Computed values

Formula; Symmetry; System; Theory; Remark; Result; lab value
Hf3Zn2CoGa3; P-6; -; LDA; -; density of states within about 0.4 eV of the Fermi level 0.483 states/eV per atom; -
Ni2Ag3; -; (100) film, about 8 Å thick, with Au for the outermost Ag; r2SCAN; doubtful; "density of states within about 0.2 eV of the Fermi level 0.762 states/eV per atom; spin polarisation near the Fermi level -60.10 %"; -
Hf2ZrNb2S10; P1; neutral Hf-on-Nb antisite (site 1 of 2), 30-atom cell; PBEsol; -; density of states within about 0.4 eV of the Fermi level 0.250 states/eV per atom; -
α-Sn(111) surface; -; 11.3 Å film, hydrogen-capped; r2SCAN; -; "distance between the film's outermost nuclei other than H 8.394 Å; shortest distance between two atoms other than H 2.826 Å"; -
Janus SnSSe; P3m1; sheet, 4 layers; HSE06@PBE; -; calculated smallest direct gap 1.491 eV; -
KRbSn2O3; R-3m, #166; -; PBEsol; -; "hole mass (harmonic mean over directions) 0.199 m_e; shear modulus (Hill average) 21.24 GPa; Young's modulus (Hill average) 50.83 GPa; elastic constant C11 76.49 GPa; elastic constant C12 22.58 GPa; elastic constant C13 3.85 GPa"; -
ZrGeO4; P4/nbm, #125; -; r2SCAN; -; "lattice constant a 5.137 Å; lattice constant c 4.699 Å"; -
IrO2; P42/mnm; (001) surface, 7.9 Å film; r2SCAN; doubtful: it includes the strain energy of another functional's geometry; surface energy 2.86 J/m2; -
LaTeF; P4/nmm; (100) surface, 8.5 Å film; PBEsol; -; "mean distance to the nearest neighbour 2.629 Å; distance between the film's outermost nuclei 7.888 Å; shortest distance between two atoms 2.326 Å"; -
FeB-type TiSi; Pnma, #62; -; PBE; -; density of states within about 0.2 eV of the Fermi level 0.299 states/eV per atom; -
Ni2CuAg3; Amm2, #38; -; PBEsol; -; "density 10.21 g/cm³; mean distance to the nearest neighbour 2.577 Å; lattice constant a 3.821 Å; lattice constant b 3.822 Å; lattice constant c 11.24 Å; mean distance from Cu to its 12 nearest neighbours 2.695 Å"; -
MnS2; Fd-3m, #227; -; PBEsol; -; "lattice constant a 9.360 Å; density 3.857 g/cm³; mean distance to the nearest neighbour 2.304 Å; shortest distance between two atoms 2.304 Å"; MnS2 (hauerite (pyrite type), Pa-3): density = 3.463 g/cm³ (natural mineral, specific gravity)